DFT results

At the HSE06+D3 level, Th2SiTe2 (R-3m) shows a volume of 32.1 Å^3/atom.

According to r²SCAN, LiSrGaN2 (P21/c) has a bulk modulus K of 94 GPa.

At the HSE level, NiAlIO6 (P42nm) shows a calculated energy band gap of 3.18 eV.

According to r²SCAN, the (100) surface of NaHfPd6 (P4/mmm) has a specific surface energy of 1.22 J m⁻².

At the r²SCAN level, BaPbAl4O8 (Pmn21) shows a ΔHf of -3.01 eV/atom.

According to r²SCAN, HgHf2S4 (P-3m1) has a calculated energy band gap of 0.28 eV.

At the r²SCAN level, Be9C3N2 (Immm) shows a volume of 7.1 Å^3/atom.

At the r2SCAN+rVV10 level, the (001) surface of K2SeS4 (P212121) shows an electron affinity χ from a semilocal functional of 2.69 eV and a semi-local DFT ionization potential (IP) of 4.38 eV.

At the HSE level, BaCO3 (R-3c) shows a calculated Eg (direct) of 6.08 eV.

At the r²SCAN level, Ce2ZrO6 (C2/c) shows a shear modulus of 44 GPa and an elastic modulus of 119 GPa.

According to r²SCAN, the (21-30) surface of Y6MoSb2 (P-62m) has a specific surface energy of 0.96 J m⁻².

At the an optimally tuned hybrid with spin-orbit coupling level, perovskite cadmium hafnate shows a calculated energy band gap of 4.56 eV.